r²SCAN+rVV10 predicts that Cs2PuCl6 in P-3m1 has a theoretical smallest direct band-gap energy E_g,dir of 1.21 eV and a theoretical band gap including spin-orbit coupling of 1.36 eV.
hybrid DFT (HSE06) predicts that C16H20ClNO2 in P-1 has a theoretical smallest direct band-gap energy E_g,dir of 4.58 eV and a theoretical band gap including spin-orbit coupling of 4.56 eV.